Simulation summary

## AgMg4Ni3Sb4 in P-43m
DFT-LDA results
MgNiSb–MgAgSb mixing energy (F-43m endmembers as reference): -2.007 meV atom⁻¹